DFT results

Crystal & Symmetry & Case & Theory & Distance of the first peak above the first inflection [eV] \\
\hline
2H delafossite CoCuO$_2$ & - & - & r²SCAN & 0.5 \\
tetragonal Cu$_2$N$_4$H$_{12}$SO$_4$ & I-4 & - & r²SCAN & 0.5 \\
BiCu2O2(PO4) & Pnma & element: O, hole: whole & r²SCAN & 0.4 \\